Simulation summary

gaseous RuEt(CO)⁺, singlet, rearranged, cation of: carbonyl(ethyl)ruthenium by ωB97X-D3(BJ) (remark: a ground state's spin is unsure) → distance between the closest pair of ruthenium and carbon atoms 1.824 angstrom
gaseous Ru(CH2CHCH2)2(cod), cod: 1,5-cyclooctadiene by PBE0-D3(BJ) → d_min(Ru-C), centre to ligand 2.168 angstrom, d_max(Ru-C), central Ru to ligand C 2.249 angstrom, intrinsic atomic orbital (IAO) charge on the central Ru 0.79 e, Bader charge of the central Ru atom 0.73 e
gaseous Ru(MeCp)2, name: bis(methylcyclopentadienyl)ruthenium by ωB97X-D3(BJ) → shortest center-to-ligand Ru-C distance 2.163 angstrom, longest center-to-ligand Ru–C distance 2.169 angstrom, MeCp-Ru-MeCp angle 179 degrees
gaseous Ru(CO)4(OH2)⁺, doublet, cation of: aquatetracarbonylruthenium by ωB97X-D3(BJ) → shortest center-to-ligand Ru-C distance 1.897 angstrom, longest center-to-ligand Ru–C distance 1.988 angstrom, r(Ru-O) (center to ligand) 2.216 angstrom, smallest ∠(C–Ru–C) 89 degrees, maximum C–Ru–C valence angle 170 degrees, narrowest C–Ru–O angle 88 degrees